Simulation summary

* Ba4AuAsO [Cmcm]: r²SCAN+rVV10 net moment 0.00 μB per atom
* FeIr3Al2 [P4/mmm]: r2SCAN meta-GGA wavelength (dip in reflectance) 610 nm, reflectance (dip in reflectance) 46 %